DFT results

GaIn₂N₃ (#164), uniaxial strain ∥ [0001]: -1.5% | r²SCAN | volume: 11 Å³ per atom
Hf2GaBi3 (P-4m2), -3% biaxial strain in the (001) plane | PET-MAD-S 1.6 (machine-learned potential) | volume: 23 Å³ per atom
Ga₄PAsSb₂ (#25) | r²SCAN | volume: 25 Å³ per atom
Pt₃Ir₅ (#123), under an applied pressure of 7.5 GPa | PET-MAD-S 1.6 (machine-learned potential) | volume: 14 Å³ per atom